DFT results

With transition-state theory on rev-vdW-DF2//r2SCAN+rVV10, we obtain for the reaction Hf(NMe2)4 → HfC8H24N4(H)* (in which the surface's O-H bond parts, with what it took from the surface in brackets; Hf(NMe2)4 = tetrakis(dimethylamido)hafnium) at a full inhibitor layer of benzoic acid (bound by PhCOOH + OH* → C7H5O2* + H2O; 5.0 per nm²) on amorphous HfO2 with 6.7 OH per nm² (1.19 nm² cell, gas at 10 Pa) (remark: not checked against measurements; a surface atom is drawn up, over an unknown barrier; from a constrained structure, not a true saddle; one patch of a glass that a learned potential made; with estimated vibrations) an activation energy for reaction out of the adsorbed state from the Arrhenius equation at 250 °C of 3.87 eV, a log10 of the first-order rate constant for reaction of the adsorbed species, in s⁻¹, at 250 °C of -27.4 and a log10 of the reactive sticking probability at 250 °C of -41.2.

Calculations on the reaction Ru(PhEt)(Et-chd) → Ru(PhEt)* + Et-chd (Ru(PhEt)(Et-chd) = (1-ethyl-1,4-cyclohexadiene)(ethylbenzene)ruthenium) on amorphous SiO2 with 4.1 F per nm² (1.45 nm² cell, gas at 10 Pa) with transition-state theory on HSE06-D3(BJ)//r2SCAN+rVV10 (remark: r2SCAN+rVV10 missed its lab check on sticking probabilities; a higher saddle may lie on the way; a lower path may exist; a structure isn't fully relaxed; an unconfirmed saddle; an upper limit; crowded by its periodic images; one patch of a glass that a learned potential made; the slab has a lower form) yield an activation energy for reaction out of the adsorbed state from the Arrhenius equation at 250 °C of 1.99 eV and a log10 of the first-order rate constant for reaction of the adsorbed species, in s⁻¹, at 250 °C of -5.3.